amorphous Ga-Zn oxide (Ga:Zn = 1:2), Ga atom (bonded to 4 O; 3.78 Å from the defect) at an O vacancy holding one H (charge -1; as H on metal; the missing O was bonded to 3 Ga; nearest metals Ga at 1.5 Å, Ga at 1.9 Å, Ga at 2.0 Å, Zn at 2.5 Å and Zn at 3.4 Å)
functional: DFT-r2SCAN
remark: not checked against measurements; a learned potential made the glass; it may ionize in a larger cell; metals trap two of the electrons, and in HSE06 such forms are almost never as stable as charge +1; without the cell's charged background, about 0.2 eV higher per unit of positive charge; with the core hole its sign may differ
initial-state Ga 1s binding-energy shift (relative to its element's mean in the defect-free film): 0.13 eV
initial-state Ga 1s binding-energy shift (relative to the same atom without the defect): 0.08 eV

amorphous oxide with a metal composition of In:Ga:Zn = 3:2:1, Ga atom (bonded to 4 O; 3.19 Å from the defect) at an O vacancy holding one H (charge -1; as H on metal; the missing O was bonded to 2 In, 1 Ga and 1 Zn; nearest metals Ga at 1.9 Å, Zn at 2.1 Å, In at 2.2 Å, In at 2.4 Å and In at 3.6 Å)
functional: DFT-r2SCAN
remark: not checked against measurements; a learned potential made the glass; it may ionize in a larger cell; metals trap two of the electrons, and in HSE06 such forms are almost never as stable as charge +1; without the cell's charged background, about 0.2 eV higher per unit of positive charge; with the core hole its sign may differ
initial-state Ga 1s binding-energy shift (relative to its element's mean in the defect-free film): 0.07 eV
initial-state Ga 1s binding-energy shift (relative to the same atom without the defect): 0.01 eV

a-InGaO (In:Ga = 1:2), Ga atom (with a share of the trapped electrons; neighbours O at 1.86, 1.93 and 2.12 Å; nearest metal In at 2.74 Å; 1.73 Å from the defect) at an O vacancy holding one H (charge -1; as H on metal; the missing O was bonded to 1 In and 2 Ga; nearest metals Ga at 1.7 Å, Ga at 1.9 Å, In at 2.2 Å, In at 3.2 Å and Ga at 3.5 Å)
functional: DFT-r2SCAN
remark: not checked against measurements; a learned potential made the glass; the structure isn't a minimum in HSE06; metals trap two of the electrons, and in HSE06 such forms are almost never as stable as charge +1; without the cell's charged background, about 0.2 eV higher per unit of positive charge; with the core hole its sign may differ
initial-state Ga 1s binding-energy shift (relative to its element's mean in the defect-free film): 0.29 eV
initial-state Ga 1s binding-energy shift (relative to the same atom without the defect): 0.18 eV

amorphous oxide with a metal composition of In:Ga:Zn = 1:3:6, Ga atom (bonded to 4 O; 3.36 Å from the defect) at an O vacancy holding one H (charge +1; as H on metal; the missing O was bonded to 2 Ga and 1 Zn; nearest metals Ga at 1.8 Å, Ga at 1.8 Å, Zn at 2.6 Å, Zn at 3.2 Å and Ga at 3.4 Å)
functional: DFT-r2SCAN
remark: not checked against measurements; a learned potential made the glass; without the cell's charged background, about 0.2 eV higher per unit of positive charge; with the core hole its sign may differ
initial-state Ga 1s binding-energy shift (relative to its element's mean in the defect-free film): 0.69 eV
initial-state Ga 1s binding-energy shift (relative to the same atom without the defect): 0.15 eV